DFT results

LiB7As2P6 (space group P-42m) by DFT (PBEsol) -> ρ_calc 3.36 g/cm^3, formation energy ΔEcp relative to the most competing phases 41 meV per atom
Rh2InGa (space group Fm-3m) by r2SCAN+rVV10 -> ρ_calc 10.89 g/cm^3, formation energy ΔEcp relative to the most competing phases 68 meV per atom, energy of cohesion 4.90 eV/atom, N(EF) 0.49 per eV per atom